Simulation summary

We ran PET-OMat-S (machine-learned potential) on RhNi2Fe3 (P3m1) and found that its lowest optical phonon frequency at Γ (imaginary shown as negative) is 130.2 1/cm.

We ran PET-OMAD-S (machine-learned potential) on the Ru-Pt-Ni compound RuPt₂Ni (P4/mmm) (-3.6% strain along the [110] axis, no transverse cell relaxation) and found that its lowest optical phonon frequency at Γ (imaginary shown as negative) is 113.3 1/cm.